First-principles data

AgPdAl2 (Fm-3m) was studied in DFT-LDA (remark: doubtful: it includes the strain energy of another functional's geometry), where its formation enthalpy equals -0.47 eV atom⁻¹.
Within DFT-LDA, a neutral vacant C site ($\mathrm{Va_{C}}$) (site 2 of 2) in SnC (tin carbide) (No. 186) (+0.8% biaxial (0001) strain, 32-atom supercell, C-rich conditions) (remark: doubtful: it includes the strain energy of another functional's geometry) is found to have a defect formation energy of 0.22 eV.
LiSn$_{2}$As$_{2}$ (No. 12) was studied in r²SCAN, where its calculated band gap E$_{g}$ equals 0.00 eV.
Within GGA-PBEsol, the (11$\bar{2}$0) facet of CoSe (cobalt(II) selenide) (No. 194) (8.9 Å slab) is found to have a density of electronic states g(E) within roughly 0.4 eV on either side of the Fermi level of 0.845 states/eV per atom.
Within GGA-PBEsol, an As-for-S substitution ($\mathrm{As_{S}}$) in BaS$_{2}$ (barium disulfide) (No. 15) (dopant: As, 25%) (remark: doubtful) is found to have a M$_{tot}$ per cell of 0.254 μ_B and a maximum atom-resolved spin moment of 0.152 μ_B.
Within DFT-LDA, a neutral Cu self-interstitial ($\mathrm{Cu_{i}}$) in InCu$_{7}$O$_{4}$ (No. 12) (relative to the pure elements, supercell of 24 atoms) (remark: doubtful: it includes the strain energy of another functional's geometry) is found to have a defect formation energy of 1.00 eV.
Within GGA-PBE, the (11$\bar{2}$0) Ti$_{3}$HfCN$_{3}$ surface (No. 160) (7.7 Å slab) is found to have a vacuum work function of 3.19 eV.
A Zn-for-Al substitution ($\mathrm{Zn_{Al}}$) in B2 nickel monoaluminide (1 in every 16 substituted) was studied in DFT-LDA, where its energy of substitution equals 0.80 eV.